First-principles data

We ran PBEsol on bazzite (Be3Sc2Si6O18) (remark: with most of the surface rearranged) and found that its mean specific surface energy of the Wulff polyhedron is 1.54 J/m2, its Wulff area ratio A_{hkl}/A_total for the dominant form is 42 %, its flatness of the Wulff construction is 1, its elongation of the Wulff polyhedron is 1.08 and its E_form (5 nm NP) is -2.838 eV atom⁻¹.
We ran r²SCAN+rVV10 on Li2Mg3Al2Te2Se5 in P-3m1 and found that its mean specific surface energy of the Wulff polyhedron is 0.30 J/m2, its Wulff area ratio A_{hkl}/A_total for the dominant form is 66 %, its flatness of the Wulff construction is 3.41, its elongation of the Wulff polyhedron is 1, its sphericity (Wulff construction) is 0.70 and its E_form (5 nm NP) is -1.066 eV atom⁻¹.
When orthorhombic Li3SbS4 in Pmn21 is calculated with r²SCAN+rVV10, the mean specific surface energy of the Wulff polyhedron is 0.39 J/m2.
When orthorhombic Ti19N20 in Cmmm is calculated with r²SCAN, the mean specific surface energy of the Wulff polyhedron is 0.86 J/m2, the Wulff area ratio A_{hkl}/A_total for the dominant form is 58 %, the flatness of the Wulff construction is 2.8, the elongation of the Wulff polyhedron is 1, the sphericity (Wulff construction) is 0.71 and the E_form (5 nm NP) is -1.778 eV atom⁻¹.
When triclinic BiSb3O6 in P-1 is calculated with r²SCAN, the mean specific surface energy of the Wulff polyhedron is 0.21 J/m2, the Wulff area ratio A_{hkl}/A_total for the dominant form is 33 %, the flatness of the Wulff construction is 2.3, the elongation of the Wulff polyhedron is 2.22, the sphericity (Wulff construction) is 0.69 and the E_form (5 nm NP) is -1.340 eV atom⁻¹.
We ran r²SCAN+rVV10 on trigonal RbY21Ni14Si14Cl14 in P-3 and found that its mean specific surface energy of the Wulff polyhedron is 0.25 J/m2, its Wulff area ratio A_{hkl}/A_total for the dominant form is 86 %, its flatness of the Wulff construction is 10.90, its elongation of the Wulff polyhedron is 1 and its sphericity (Wulff construction) is 0.42.
We ran r²SCAN+rVV10 on Cs2HgSnSe4 in P2/c and found that its mean specific surface energy of the Wulff polyhedron is 0.21 J/m2, its Wulff area ratio A_{hkl}/A_total for the dominant form is 41 %, its flatness of the Wulff construction is 1.16, its elongation of the Wulff polyhedron is 2.25, its sphericity (Wulff construction) is 0.81 and its E_form (5 nm NP) is -0.805 eV atom⁻¹.
We ran r²SCAN on tetragonal LaAc2V2N6 in I4/mmm and found that its mean specific surface energy of the Wulff polyhedron is 0.97 J/m2, its Wulff area ratio A_{hkl}/A_total for the dominant form is 41 %, its flatness of the Wulff construction is 1.73, its elongation of the Wulff polyhedron is 1, its sphericity (Wulff construction) is 0.88 and its E_form (5 nm NP) is -1.335 eV atom⁻¹.
When cubic CsAlO2 in Fd-3m is calculated with r²SCAN+rVV10, the mean specific surface energy of the Wulff polyhedron is 1.21 J/m2, the Wulff area ratio A_{hkl}/A_total for the dominant form is 54 %, the flatness of the Wulff construction is 1, the elongation of the Wulff polyhedron is 1, the sphericity (Wulff construction) is 0.94 and the E_form (5 nm NP) is -2.680 eV atom⁻¹.
As measured, ZnSe (F-43m) has a surface energy of 0.6 J/m² ((110) face, fracture energy, fracture experiments). When wurtzite ZnSe in P63mc is calculated with r²SCAN+rVV10, the mean specific surface energy of the Wulff polyhedron is 0.60 J/m2 and the flatness of the Wulff construction is 1.
When NiAs-type BaO in P63/mmc (face: (1 1 4)) is calculated with r²SCAN, the mean specific surface energy of the Wulff polyhedron is 0.66 J/m2, the Wulff area ratio A_{hkl}/A_total for the dominant form is 43 %, the flatness of the Wulff construction is 1.09, the elongation of the Wulff polyhedron is 1, the sphericity (Wulff construction) is 0.96 and the E_form (5 nm NP) is -2.638 eV atom⁻¹.
We ran r²SCAN+rVV10 on monoclinic As2Se3 in P21/c and found that its mean specific surface energy of the Wulff polyhedron is 0.33 J/m2, its Wulff area ratio A_{hkl}/A_total for the dominant form is 52 %, its flatness of the Wulff construction is 2.17, its elongation of the Wulff polyhedron is 1.43, its sphericity (Wulff construction) is 0.78 and its E_form (5 nm NP) is -0.055 eV atom⁻¹.
We ran r²SCAN on monoclinic Ca2CrTc2O12 in C2/c and found that its mean specific surface energy of the Wulff polyhedron is 0.27 J/m2, its Wulff area ratio A_{hkl}/A_total for the dominant form is 40 %, its flatness of the Wulff construction is 1.3, its elongation of the Wulff polyhedron is 1.26, its sphericity (Wulff construction) is 0.88 and its E_form (5 nm NP) is -2.079 eV atom⁻¹.
When trigonal Cs5Y6CuSe12 in P321 is calculated with r²SCAN+rVV10, the mean specific surface energy of the Wulff polyhedron is 0.37 J/m2, the Wulff area ratio A_{hkl}/A_total for the dominant form is 59 %, the flatness of the Wulff construction is 2.66, the elongation of the Wulff polyhedron is 1, the sphericity (Wulff construction) is 0.76 and the E_form (5 nm NP) is -1.813 eV atom⁻¹.
When Cd2GeI4Cl2 in P-3m1 is calculated with r²SCAN+rVV10 (remark: with most of the surface rearranged), the mean specific surface energy of the Wulff polyhedron is 0.18 J/m2, the Wulff area ratio A_{hkl}/A_total for the dominant form is 33 %, the flatness of the Wulff construction is 1.85, the elongation of the Wulff polyhedron is 1, the sphericity (Wulff construction) is 0.88 and the E_form (5 nm NP) is -0.736 eV atom⁻¹.
We ran r²SCAN+rVV10 on rhombohedral Hf3N4 in R-3m and found that its mean specific surface energy of the Wulff polyhedron is 1.60 J/m2, its Wulff area ratio A_{hkl}/A_total for the dominant form is 31 %, its flatness of the Wulff construction is 1.52, its elongation of the Wulff polyhedron is 1, its sphericity (Wulff construction) is 0.90 and its E_form (5 nm NP) is -1.712 eV atom⁻¹.
We ran r²SCAN on AlZr3Si2Se3 in Pmmn and found that its mean specific surface energy of the Wulff polyhedron is 0.55 J/m2, its Wulff area ratio A_{hkl}/A_total for the dominant form is 72 %, its flatness of the Wulff construction is 5.13, its elongation of the Wulff polyhedron is 1.03, its sphericity (Wulff construction) is 0.61 and its E_form (5 nm NP) is -1.019 eV atom⁻¹.
When orthorhombic GeSe in Pnma is calculated with r²SCAN+rVV10, the mean specific surface energy of the Wulff polyhedron is 0.38 J/m2, the Wulff area ratio A_{hkl}/A_total for the dominant form is 27 %, the flatness of the Wulff construction is 1.22, the elongation of the Wulff polyhedron is 1.12, the sphericity (Wulff construction) is 0.90 and the E_form (5 nm NP) is -0.162 eV atom⁻¹.
When TlCuS in Pnma is calculated with r²SCAN+rVV10, the mean specific surface energy of the Wulff polyhedron is 0.48 J/m2, the Wulff area ratio A_{hkl}/A_total for the dominant form is 22 %, the flatness of the Wulff construction is 1.3, the elongation of the Wulff polyhedron is 1.06, the sphericity (Wulff construction) is 0.94 and the E_form (5 nm NP) is -0.274 eV atom⁻¹.
We ran r²SCAN+rVV10 on Rb2NiAl4Si2 in I4/mmm and found that its mean specific surface energy of the Wulff polyhedron is 0.28 J/m2, its Wulff area ratio A_{hkl}/A_total for the dominant form is 77 %, its flatness of the Wulff construction is 6.09, its elongation of the Wulff polyhedron is 1, its sphericity (Wulff construction) is 0.56 and its E_form (5 nm NP) is -0.146 eV atom⁻¹.
We ran r²SCAN on orthorhombic NaTcO4 in Cmcm and found that its mean specific surface energy of the Wulff polyhedron is 0.21 J/m2, its Wulff area ratio A_{hkl}/A_total for the dominant form is 57 %, its flatness of the Wulff construction is 1.5, its elongation of the Wulff polyhedron is 1.12, its sphericity (Wulff construction) is 0.89 and its E_form (5 nm NP) is -1.738 eV atom⁻¹.
We ran r²SCAN on BaCeO3 in Pnma and found that its mean specific surface energy of the Wulff polyhedron is 0.87 J/m2, its Wulff area ratio A_{hkl}/A_total for the dominant form is 43 %, its flatness of the Wulff construction is 1.02, its elongation of the Wulff polyhedron is 1.01, its sphericity (Wulff construction) is 0.93 and its E_form (5 nm NP) is -3.308 eV atom⁻¹.
When trigonal V4CdC2 in P-3m1 (face: (1 0 5)) is calculated with r²SCAN, the mean specific surface energy of the Wulff polyhedron is 1.14 J/m2, the Wulff area ratio A_{hkl}/A_total for the dominant form is 63 %, the flatness of the Wulff construction is 3.73, the elongation of the Wulff polyhedron is 1, the sphericity (Wulff construction) is 0.66 and the E_form (5 nm NP) is -0.294 eV atom⁻¹.
When hexagonal Gd2O3 is calculated with r²SCAN, the mean specific surface energy of the Wulff polyhedron is 1.00 J/m2, the Wulff area ratio A_{hkl}/A_total for the dominant form is 62 %, the flatness of the Wulff construction is 1.12, the elongation of the Wulff polyhedron is 1, the sphericity (Wulff construction) is 0.90 and the E_form (5 nm NP) is -3.574 eV atom⁻¹.